{"formula": "YNbB₄", "sg": "P6/mmm, #191", "case": "spin-orbit: if heavy", "xc": "phonons alone in r2SCAN, at 300 K", "resistivity due to phonon scattering at 300 K, calculated with the r2SCAN functional and any correction for spin-orbit interaction [micro-ohm cm]": 8.63, "electron mean free path λ at 300 K (r2SCAN, with any SOC correction) [nm]": 22.9}
{"formula": "NdPt2B2C", "sg": "I4/mmm", "xc": "r2SCAN with the coupling to phonons", "r2SCAN Sommerfeld coefficient [mJ/(mol K²)]": 9.80}
{"formula": "NaAgIn₂Se₄", "sg": "P2/m, #10", "xc": "HSE06", "calculated direct band gap [eV]": 0.69}
{"formula": "Sc₂Mg₂O", "sg": "Fd3̄m, #227", "xc": "r2SCAN+rVV10", "density [g cm⁻³]": 2.48, "ΔE vs. competing phases [meV/atom]": 24, "cohesive energy of the solid [eV per atom]": 4.29, "total density of states (TDOS) at EF [per eV per atom]": 0.49}